First-principles data

Ir2CaSiGe (100) [I4mm, #107], 8.2 Å film | DFT (r2SCAN) | average nearest-neighbor distance ⟨d_NN⟩ 2.509 angstrom | film thickness (nucleus to nucleus) 6.709 angstrom | shortest interatomic distance 2.320 angstrom
CaMgLa2 [P4/mmm], (110) surface, 11.3 Å film | DFT (r2SCAN) | average nearest-neighbor distance ⟨d_NN⟩ 3.374 angstrom | film thickness (nucleus to nucleus) 8.947 angstrom | shortest interatomic distance 3.079 angstrom
CuCd2InS4 [I-42m], (100) surface, 8.5 Å film | DFT (r2SCAN) | average nearest-neighbor distance ⟨d_NN⟩ 2.390 angstrom | film thickness (nucleus to nucleus) 8.345 angstrom | shortest interatomic distance 2.134 angstrom
SnRhRuY (110) [F-43m, #216], 6.9 Å film | DFT (r2SCAN) | average nearest-neighbor distance ⟨d_NN⟩ 2.748 angstrom | film thickness (nucleus to nucleus) 5.028 angstrom | shortest interatomic distance 2.642 angstrom
Al2PtSrSi (100) [I4mm, #107], 6.3 Å film | DFT (r2SCAN) | average nearest-neighbor distance ⟨d_NN⟩ 2.639 angstrom | film thickness (nucleus to nucleus) 4.368 angstrom | shortest interatomic distance 2.471 angstrom
cobalt phosphosulfide (CoPS) [Pmn21, #31], (100) slab, 13.4 Å film | DFT (r2SCAN) | average nearest-neighbor distance ⟨d_NN⟩ 2.153 angstrom | film thickness (nucleus to nucleus) 12.09 angstrom | shortest interatomic distance 2.098 angstrom
In4ScY2La (10-10) [R-3m, #166], 7.6 Å film | DFT (r2SCAN) | average nearest-neighbor distance ⟨d_NN⟩ 3.138 angstrom | film thickness (nucleus to nucleus) 6.540 angstrom | shortest interatomic distance 2.998 angstrom
IrCo4Al5 [P4/mmm], (110) surface, 8.1 Å film | DFT (r2SCAN) | average nearest-neighbor distance ⟨d_NN⟩ 2.426 angstrom | film thickness (nucleus to nucleus) 6.362 angstrom | shortest interatomic distance 2.368 angstrom